{"compound": "cubic ScHfZnGa", "space_group": "F-43m, no. 216", "method": "r²SCAN", "DOS at the Fermi level [per eV per atom]": 0.42}
{"compound": "rhombohedral RhHf₃S₆", "space_group": "R-3, no. 148", "method": "r²SCAN", "enthalpy of formation [eV/atom]": -1.54}
{"compound": "trigonal CeSiI", "space_group": "P-3m1, no. 164", "method": "r²SCAN+rVV10", "enthalpy of formation [eV/atom]": -1.19}
{"compound": "Sb8Se3S9", "space_group": "P-1", "method": "r²SCAN+rVV10", "avg. Bader charge (Sb) [e]": 1.21, "avg. Bader charge (Se) [e]": -0.66, "avg. Bader charge (S) [e]": -0.86}
{"compound": "tetragonal CaIr₂GaP", "space_group": "P4/nmm, no. 129", "method": "r²SCAN", "enthalpy of formation [eV/atom]": -0.86}
{"compound": "hexagonal Sr₂Pt", "space_group": "P-62m, no. 189", "method": "r²SCAN", "average QTAIM atomic volume of Sr [Å³]": 22.5, "average QTAIM atomic volume of Pt [Å³]": 47.7}
{"compound": "IrPTe", "space_group": "P21/c", "method": "r²SCAN", "C11 [GPa]": 277, "C12 [GPa]": 76.2, "C13 [GPa]": 72.7, "C22 [GPa]": 354, "C23 [GPa]": 74.0, "C33 [GPa]": 315}
{"compound": "monoclinic SrAg₃Ga₂", "space_group": "C2/m, no. 12", "method": "r²SCAN", "CIELAB lightness": 89, "CIELAB a* (+ red, − green)": -1, "CIELAB b* (+ yellow, − blue)": 11, "CIELAB chroma": 11}
{"compound": "tetragonal RbK₂PdF₅", "space_group": "P4/mbm, no. 127", "method": "r²SCAN", "bulk-to-shear modulus ratio": 2.10, "speed of longitudinal sound waves [km s⁻¹]": 3.66, "vt [km s⁻¹]": 1.98, "Debye sound velocity vD [km s⁻¹]": 2.21, "Debye temperature TD [K]": 252, "minimal lattice thermal conductivity (k_min) [W/m·K]": 0.62}
{"compound": "tetragonal Zr₂TiNi₄Sb₄", "space_group": "I-42m, no. 121", "method": "r²SCAN+SOC", "spin-orbit-induced spin splitting in the valence band [meV]": 4, "spin-splitting coefficient αVB [eV Å]": 0.17, "spin splitting of the conduction band [meV]": 0.00}
{"compound": "monoclinic MnFe₃Ga₂", "space_group": "C2/c, no. 15", "method": "r²SCAN", "Mn 3d electron count per atom (filled states)": 5.8, "manganese 3d band centre (filled states only, Fermi level at zero) [eV]": -2.02, "Fe 3d electron count per atom (filled states)": 6.8, "iron 3d band centre (filled states only, Fermi level at zero) [eV]": -2.17, "Ga 4s electron count per atom (filled states)": 1.2, "gallium 4s band centre (filled states only, Fermi level at zero) [eV]": -7.45}
{"compound": "Pd7GaP2Te2", "space_group": "I4/mmm", "method": "r²SCAN", "average QTAIM atomic volume of Pd [Å³]": 17.0, "average QTAIM atomic volume of Ga [Å³]": 12.5, "average QTAIM atomic volume of P [Å³]": 16.5, "average QTAIM atomic volume of Te [Å³]": 25.9}
{"compound": "C12H4F4I2N2", "space_group": "P-1", "method": "r²SCAN+rVV10 shifted to the HSE06 gap", "principal refractive index at 589 nm (36° from a)": 1.57, "refractive index at 589 nm for light polarized at 47° to b": 1.88, "n at 589 nm along the indicatrix axis 43° from the crystallographic c axis": 2.19}
{"compound": "Pb2SnGeS5", "space_group": "Cmc21", "system": "119Sn Mössbauer spectrum", "method": "r²SCAN+rVV10", "Sn isomer shift δ (vs. CaSnO₃ or SnO₂) [mm/s]": 3.47, "quadrupole splitting ΔEQ of Sn [mm/s]": 0.99, "Sn-site Vzz [×10²¹ V/m²]": -11.9, "electric field gradient asymmetry η at the tin nucleus": 0.04}
{"compound": "tetragonal K₁₀Se₄S", "space_group": "I4/m, no. 87", "method": "HSE06", "computed band gap [eV]": 3.10}
{"compound": "monoclinic InTa₃(PO₄)₆", "space_group": "Pc, no. 7", "method": "r²SCAN", "conduction-band density-of-states effective mass [mₑ]": 6.7, "NC (300 K) [cm^-3]": 4.4e+20, "energy separation between the two lowest conduction bands [eV]": 0.00, "hole effective mass mh* [mₑ]": 19, "DOS effective mass m*_DOS (holes) [mₑ]": 11, "NV (300 K) [cm^-3]": 9.7e+20}